Computed values

| Compound | Case | Method | Remark | Result |
|---|---|---|---|---|
| the gas-phase dissociation AsHF2⁺ → AsHF + F⁺ | - | ωB97M-V//ωB97X-D3(BJ) | not checked against measurements | ΔE<sub>diss</sub>(0 K) 11.14 eV |
| Cl-covered Ge(111) | reaction AsH3(g) + Cl* → AsH2* + HCl(g) (exchange with a surface group; the two bonds swap partners) at a surface Ge atom, 1.25 nm² cell | r2SCAN+rVV10 | not checked against measurements | adsorption energy before reaction, E(adsorbed) − E(separated) -0.10 eV; energy of the separated products relative to the separated reactants -0.07 eV; reaction energy excluding product desorption (separated reactants to adsorbed products) -0.24 eV; desorption energy of the volatile product 0.17 eV |